DFT results

Al7Ni2Nb2Ta [Cm] by DFT-r2SCAN => shortest Al–neighbor distance in the first coordination shell 2.591 Å, largest Al–ligand distance in the first coordination shell 3.017 Å
Al6Te7Se [Pm] by r2SCAN+D3(BJ) => shortest Al–neighbor distance in the first coordination shell 2.527 Å, largest Al–ligand distance in the first coordination shell 3.384 Å
kyanite (Al2SiO5), (001) biaxial strain, ε = +1% by DFT-r2SCAN (remark: doubtful: a label or description may not fit the structure that was computed) => shortest Al–neighbor distance in the first coordination shell 1.813 Å, largest Al–ligand distance in the first coordination shell 2.002 Å, lattice strain perpendicular to the (001) planes -0.564 %
In3Ga2AlP6 [Pm] by DFT-r2SCAN => shortest Al–neighbor distance in the first coordination shell 2.351 Å, largest Al–ligand distance in the first coordination shell 2.401 Å